Simulation summary

diamond-cubic germanium in Fd-3m, substitutional Al complexed with substitutional Al by HSE → transition level above valence band (0/-1) 0.03 eV, transition level below conduction band (0/-1) 0.72 eV